DFT results

1. amorphous ternary oxide containing gallium and zinc in a mole ratio of 1 to 2, Zn atom (bonded to 4 O; 3.30 Å from the defect) at an O vacancy holding one H (charge -1; as H on metal; the missing O was bonded to 4 Zn; nearest metals Zn at 1.7 Å, Zn at 2.0 Å, Zn at 2.3 Å, Zn at 2.7 Å and Zn at 3.3 Å): HSE06 on r²SCAN geometries (remark: such values missed their lab check; a learned potential made the glass; it may ionize in a larger cell; metals trap two of the electrons, and in HSE06 such forms are almost never as stable as charge +1; includes a lasting rearrangement of the glass) ⁶⁷Zn quadrupole coupling C_Q (eQV_zz/h) 27.0 MHz
2. diffusion of the interstitial O along the (103)[010] symmetric tilt grain boundary in C11b MoSi2: RPBE (remark: not checked against measurements) diffusion barrier along [010] 0.54 eV, diffusion barrier along [-301] 1.68 eV, lowest activation energy for migration along the boundary minus that in the bulk -0.27 eV, migration barrier in the easiest direction minus the bulk's, plus the segregation energy -1.36 eV
3. isolated Ni adatom on the bare InP(110) surface: transition-state theory on rev-vdW-DF2 with r²SCAN+rVV10's prefactor (remark: the same calculation in r2SCAN+rVV10 missed its lab check on barriers; the adatom is metastable, as it's lower once it enters or rearranges the surface; it lies within the top layers, so is no ordinary adatom) hopping rate per path in the easiest direction at 25 °C 120000 s⁻¹, hopping rate per path in the easiest direction at 100 °C 4e+06 s⁻¹, hopping rate per path in the easiest direction at 250 °C 2.1e+08 s⁻¹, hopping rate per path in the easiest direction at 400 °C 1.9e+09 s⁻¹
4. the reaction CO2* → CO* + O* on Ir(211) precovered with 9.1 O per nm², 1.09 nm² cell: RPBE//rev-vdW-DF2 (remark: not checked against measurements; the layer rearranges into a higher form than its reference, and a lower one may exist; the layer has a lower arrangement that the search missed; the search may have missed a lower arrangement of the layer) ΔE$_{rxn}$ (species adsorbed separately) 1.01 eV